{"compound": "Pt2Ca", "space_group": "P63/mmc", "system": "dilute Si dopant", "method": "DFT (r2SCAN)", "remark": "it replaces Pt", "enthalpy of solution at saturation [eV]": 0.27, "volume difference relative to the pure host [Å³ per solute atom]": -3.7}
{"compound": "4H-BaRuO3", "space_group": "P63/mmc", "system": "dilute Te solute", "method": "DFT (r2SCAN)", "remark": "it replaces Ru", "enthalpy of solution at saturation [eV]": 1.43, "volume difference relative to the pure host [Å³ per solute atom]": 5.8}
{"compound": "Co2Si-type dinickel germanide", "system": "dilute As dopant", "method": "DFT (r2SCAN)", "remark": "it replaces Ge", "enthalpy of solution at saturation [eV]": 0.40, "volume difference relative to the pure host [Å³ per solute atom]": 1.2}
{"compound": "L12 Mn3Ir", "space_group": "Pm-3m", "system": "dilute W solute", "method": "DFT (r2SCAN)", "remark": "it replaces Mn", "enthalpy of solution at saturation [eV]": 0.87, "volume difference relative to the pure host [Å³ per solute atom]": 1.6}
{"compound": "TaHf5C6", "space_group": "C2/m", "system": "dilute oxygen atom occupying a carbon lattice site", "method": "DFT (r2SCAN)", "enthalpy of solution at saturation [eV]": 0.31, "volume difference relative to the pure host [Å³ per solute atom]": -0.4}
{"compound": "Sn3Ga4Sr11", "space_group": "Fm-3m", "system": "dilute Ta dopant", "method": "DFT (r2SCAN)", "remark": "it replaces Sr", "enthalpy of solution at saturation [eV]": 2.55, "volume difference relative to the pure host [Å³ per solute atom]": -36.9, "impurity magnetic moment [Bohr magnetons]": 3.2}
{"compound": "AuCu3-type YTl3", "space_group": "Pm-3m", "system": "dilute Al solute", "method": "DFT (r2SCAN)", "remark": "it replaces Tl", "enthalpy of solution at saturation [eV]": 0.53, "volume difference relative to the pure host [Å³ per solute atom]": -8.9}
{"compound": "AlFe2B2 MAB phase", "system": "dilute Zr dopant", "method": "DFT (r2SCAN)", "remark": "it replaces Al", "enthalpy of solution at saturation [eV]": 3.04, "volume difference relative to the pure host [Å³ per solute atom]": 9.7, "impurity magnetic moment [Bohr magnetons]": -0.2}
{"compound": "chalcopyrite copper indium diselenide", "system": "dilute Al dopant", "method": "DFT (r2SCAN)", "remark": "it replaces In", "enthalpy of solution at saturation [eV]": 0.10, "volume difference relative to the pure host [Å³ per solute atom]": -12.1}
{"compound": "beta-MoB2", "space_group": "R-3m", "system": "dilute O solute on B's site", "method": "DFT (r2SCAN)", "enthalpy of solution at saturation [eV]": 4.99, "volume difference relative to the pure host [Å³ per solute atom]": 3.3}
{"compound": "vasilite (Pd16S7)", "system": "dilute Si dopant", "method": "DFT (r2SCAN)", "remark": "it replaces S", "enthalpy of solution at saturation [eV]": 1.23, "volume difference relative to the pure host [Å³ per solute atom]": 0.8}
{"compound": "Cu7Ni", "space_group": "Fm-3m", "system": "dilute V dopant", "method": "DFT (r2SCAN)", "remark": "it replaces Cu", "enthalpy of solution at saturation [eV]": 1.30, "volume difference relative to the pure host [Å³ per solute atom]": 3.1, "impurity magnetic moment [Bohr magnetons]": 1.5}
{"compound": "Nb5Ge3", "space_group": "I4/mcm", "system": "dilute Sb solute", "method": "DFT (r2SCAN)", "remark": "it replaces Ge", "enthalpy of solution at saturation [eV]": 0.24, "volume difference relative to the pure host [Å³ per solute atom]": 6.5}
{"compound": "Sc8C4N", "space_group": "R-3m", "system": "dilute Zn solute", "method": "DFT (r2SCAN)", "remark": "it replaces C", "enthalpy of solution at saturation [eV]": 1.08, "volume difference relative to the pure host [Å³ per solute atom]": 14.6}
{"compound": "alpha-stannous oxide", "space_group": "P4/nmm", "system": "dilute strontium atom occupying a tin lattice site", "method": "r2SCAN+rVV10", "enthalpy of solution at saturation [eV]": 0.90, "volume difference relative to the pure host [Å³ per solute atom]": 5.1}
{"compound": "3C-IrSrO3", "system": "dilute Co dopant", "method": "DFT (r2SCAN)", "remark": "it replaces Ir", "enthalpy of solution at saturation [eV]": -0.42, "volume difference relative to the pure host [Å³ per solute atom]": -2.3, "impurity magnetic moment [Bohr magnetons]": 2.7}
{"compound": "Ti7VN8", "space_group": "Fm-3m", "system": "dilute Sc solute", "method": "DFT (r2SCAN)", "remark": "it replaces Ti", "enthalpy of solution at saturation [eV]": 0.10, "volume difference relative to the pure host [Å³ per solute atom]": 2.8}
{"compound": "ThSi2-type yttrium disilicide", "space_group": "I41/amd", "system": "dilute Hf dopant", "method": "DFT (r2SCAN)", "remark": "it replaces Y", "enthalpy of solution at saturation [eV]": 1.48, "volume difference relative to the pure host [Å³ per solute atom]": -8.8}
{"compound": "CaV3Sb4", "space_group": "Fmmm", "system": "dilute Al solute", "method": "DFT (r2SCAN)", "remark": "it replaces Sb", "enthalpy of solution at saturation [eV]": 0.48, "volume difference relative to the pure host [Å³ per solute atom]": -9.7}
{"compound": "Y5Sn3", "space_group": "P63/mcm", "system": "dilute Ca solute", "method": "DFT (r2SCAN)", "remark": "it replaces Y", "enthalpy of solution at saturation [eV]": 0.10, "volume difference relative to the pure host [Å³ per solute atom]": 2.5}
{"compound": "Ru9Zn7Sb8", "space_group": "Fm-3m", "system": "dilute W solute", "method": "DFT (r2SCAN)", "remark": "it replaces Sb", "enthalpy of solution at saturation [eV]": 0.24, "volume difference relative to the pure host [Å³ per solute atom]": -5.4}
{"compound": "PbCdEu", "space_group": "P63mc", "system": "dilute Ir dopant", "method": "DFT (r2SCAN)", "remark": "it replaces Pb", "enthalpy of solution at saturation [eV]": 0.96, "volume difference relative to the pure host [Å³ per solute atom]": -15.9, "impurity magnetic moment [Bohr magnetons]": -0.3}
{"compound": "Fe3Zr2Si", "space_group": "P63/mmc", "system": "dilute Sr dopant", "method": "DFT (r2SCAN)", "remark": "it replaces Zr", "enthalpy of solution at saturation [eV]": 3.09, "volume difference relative to the pure host [Å³ per solute atom]": 8.4, "impurity magnetic moment [Bohr magnetons]": -0.2}
{"compound": "HfMoN2", "space_group": "Pnma", "system": "dilute V solute", "method": "DFT (r2SCAN)", "remark": "it replaces Mo", "enthalpy of solution at saturation [eV]": -0.03, "volume difference relative to the pure host [Å³ per solute atom]": -2.3}